Simulation summary

a free-standing (100) film of 8 cation layers cut from anatase (I41/amd) TiO2, 2×1 cell, with 7 H2O taken up on each face per 72 Å² cell by one-shot HSE06 on r2SCAN+rVV10 orbitals and geometries (remark: not checked against measurements; these methods wrongly put other TiO2 phases below rutile) => E_rel (refs. bulk P42/mnm rutile and free H₂O, 0 K) -214.7 meV per cation, relative energy of the corresponding bulk phase (bulk rutile, P42/mnm, taken as zero) -90.5 meV per cation